Computed values

At the r2SCAN+rVV10 level, OH adsorbed on amorphous HfO2 with 6.7 OH per nm² (non-dissociative adsorption, θ = 0.84 nm⁻²) (remark: one small patch, and a learned potential made the glass) shows a length of the shortest adsorbate-to-surface O-Hf bond of 2.22 Å and a largest O-H bond length change upon adsorption of -0.011 Å.

According to rev-vdW-DF2, O2 adsorbed on Hf/N-terminated HfN(100) (remark: the program warned about an electronic state) has a d(O_ads–Hf_surf), shortest of 2.04 Å and an adsorbate O–O bond length of 1.46 Å.

According to rev-vdW-DF2, O2* on Si-terminated HfSi(210) (cell axes b < c < a) (remark: some starts fell apart, so it may be short-lived) has a d(O_ads–Hf_surf), shortest of 2.00 Å and an adsorbate O–O bond length of 1.45 Å.